Calculated properties

Q: What does MACE-MPA-0 (machine-learned potential) give for Ca$_2$PdCuAl$_4$ in Amm2?
A: The bulk modulus K is 57 GPa.

Q: What does LDA give for WRh2 in I41/amd (remark: doubtful: it includes the strain energy of another functional's geometry)?
A: The E$_f$ is -0.2 eV per atom.

Task: estimate the optB88-vdW result for HfMoN2 in P-6m2 (remark: doubtful: it includes the strain energy of another functional's geometry).
Answer: E$_f$ -1.3 eV per atom

Task: estimate the HSE06 result for $\mathrm{Lu_{Mg}}$ in MgCu$_2$SiS$_4$ in Pmn2$_1$ (1 in 4) (remark: doubtful: it includes the strain energy of another functional's geometry).
Answer: ΔE$_{sub}$ 0.7 eV